| Compound | Case | Theory | Remark | Result |
|---|---|---|---|---|
| Sn at the Σ19 (116)[1-10] symmetric tilt grain boundary in bcc Mo | one solute atom per 0.61 nm² | r²SCAN | this method missed its lab check | E_seg,min (from a bulk Mo substitutional site, negative if bound) -1.16 eV |
| fluorine segregated at the Mo(001)∥TiN(001) coincidence interface | substituting on the most open Mo site, one solute atom per 0.79 nm², matched at 8:9 surface cells, rotated by 45°, TiN strained by -0.7% and -0.7% | r²SCAN | not checked against measurements; an idealized interface, with no sites tried inside the TiN | solute segregation energy, referenced to a substitutional site in bulk Mo (negative values favour segregation) -1.73 eV |